r²SCAN predicts that Zr2Co2In (P4/mbm) has an occupation n_4d per Zr atom of 3.2, a normalized first moment of the occupied Zr 4d projected density of states about EF of -2.09 eV, an occupation n_3d per Co atom of 7.8, a normalized first moment of the occupied Co 3d projected density of states about EF of -2.16 eV, an occupation n_5s per In atom of 1.1 and a normalized first moment of the occupied In 5s projected density of states about EF of -6.20 eV.
r2SCAN+rVV10 predicts that AgGa2AsSe2 (I-4m2) has a 11 component of the elastic stiffness tensor in Voigt notation of 109 GPa, a 12 component of the elastic stiffness tensor in Voigt notation of 28.7 GPa, a 13 component of the elastic stiffness tensor in Voigt notation of 52.3 GPa, a 33 component of the elastic stiffness tensor in Voigt notation of 95.8 GPa, a 44 component of the elastic stiffness tensor in Voigt notation of 23.1 GPa and a 66 component of the elastic stiffness tensor in Voigt notation of 15.2 GPa.
r2SCAN shifted to the HSE06 gap predicts that BiMgIrO6 (P-31c) has a n(0) of 4.34, a high-frequency dielectric constant ε∞ of 18.8, a n at 589 nm of 3.04, a static electronic birefringence of 2.046, a Δn(589 nm) of 0.666 and a photon energy hν at the 1 per micron onset of direct absorption of 0.88 eV.
r2SCAN shifted to the HSE06 gap predicts that BaCuZnF₇ (P2₁/c) has a photon energy hν at the 1 per micron onset of direct absorption of 3.23 eV, a theoretical absorption onset relative to the band gap of 0.00 eV, a photon energy hν at the 10 per micron onset of direct absorption of 3.44 eV, an α_dir(589 nm) of 0.00 per μm and a theoretical maximum power conversion efficiency of a 0.5 μm thick solar cell from direct absorption of 2.6 %.
r²SCAN predicts that Hf₃Pd₂CuZn₃ (P6̄2m) has an imaginary part of the interband dielectric function at 0.5 eV of 60, an imaginary part of the interband dielectric function at 0.75 eV of 42, an imaginary part of the interband dielectric function at 1 eV of 30, an imaginary part of the interband dielectric function at 1.25 eV of 25, an imaginary part of the interband dielectric function at 1.5 eV of 28 and an imaginary part of the interband dielectric function at 2 eV of 23.
HSE predicts that barium uranate (Pbcm) has a theoretical smallest valence-to-conduction band separation at the same k-point of 4.04 eV, a theoretical SOC-corrected band gap of 3.47 eV and a theoretical smallest same-k valence-to-conduction gap with SOC of 3.47 eV.
r2SCAN+rVV10 predicts that MgPtF₆ (C2/m) has an E_form of -2.40 eV atom⁻¹.
r2SCAN+rVV10 predicts that Rb3VO3S (R3c) has an energy offset between the first and second valence bands of 0.00 eV.
r2SCAN+rVV10 gives C₁₈H₂₀CoN₄O₆ (P1̄) a 24 component of the elastic stiffness tensor in Voigt notation of -2.1 GPa, a 25 component of the elastic stiffness tensor in Voigt notation of 1.7 GPa, a 26 component of the elastic stiffness tensor in Voigt notation of 9.9 GPa, a 34 component of the elastic stiffness tensor in Voigt notation of -7.9 GPa, a 35 component of the elastic stiffness tensor in Voigt notation of -3.4 GPa and a 36 component of the elastic stiffness tensor in Voigt notation of -5.5 GPa.
r²SCAN gives Cs₃ScV₂O₈ (P3̄m1) a conduction-band effective mass of 1.50 m_e.
r2SCAN+U predicts that FeSe₃O₉ (Cc) has a ΔE_hull of 125 meV per atom and a ρ_calc of 3.69 g cm⁻³.
r²SCAN gives Ba₄PaIr₃O₁₂ (R3̄m) an average volume per atom of 14.7 Å^3/atom.
r²SCAN predicts that ScCuSi (P6̄2m) has a reflectivity at 450 nm of 46 %, a reflectivity at 550 nm of 49 %, a reflectivity at 633 nm of 49 % and a reflectivity at 650 nm of 50 %.
r2SCAN+U gives barium nickel tantalate (P3̄m1) a main component Vzz of the EFG tensor at Ni of 0.059 ×10²¹ V/m², an electric field gradient asymmetry η at the nickel nucleus of 0.05, a magnitude of e²qQ/h at the Ni site of 0.232 MHz, a frequency of the uppermost Ni NQR line of 0.116 MHz, a main component Vzz of the EFG tensor at Ta of 2.83 ×10²¹ V/m² and an electric field gradient asymmetry η at the tantalum nucleus of 0.01.
r2SCAN+rVV10 predicts that NiVTe (P3̄m1) has a CIE L* of 74, a CIELAB a* of -2, a CIE b* of -2 and a C* of 3.
r2SCAN+rVV10 shifted to the HSE06 gap gives C₉H₉NO₂ (P1̄) a n(0) of 1.81, a high-frequency dielectric constant ε∞ of 3.26, a n at 589 nm of 1.87, a static electronic birefringence of 0.472, a Δn(589 nm) of 0.549 and an Abbe number Vd of 17.